We ran DD-r2SCANH on Pb5SnS6 (space group P-3m1, #164) (on the lattice of Pb5SnSe6) and found that its calculated Eg^dir is 1.077 eV.